In experiments on CuSO4 (orthorhombic, Pnma), the formation enthalpy is -769.9 kJ/mol, or -1.33 eV/atom (298 K).
Q: What does PBEsol give for copper sulfate (CuSO4) [Cmcm, #63]?
A: The ΔE_f is -1.14 eV/atom.